First-principles data

Compound & System & Theory & Remark & A(¹¹B) principal value (smallest in magnitude) [MHz] & Intermediate-magnitude principal value of A(¹¹B) [MHz] & Largest-magnitude principal value of the ¹¹B hyperfine tensor [MHz] & Core contribution to A_iso(¹¹B) [MHz] \\
\hline
c-boron nitride & N vacancy, charge 0, spin 1/2, about D2d symmetry, nucleus: B with 4 N at 1.56 Å, 2.52 Å from the atom with the most spin, mean of 8 alike & DFT-HSE06 & in a test radical the isotropic part was over 25% off the all-electron value & 6.40 & 6.62 & 9.45 & -0.76 \\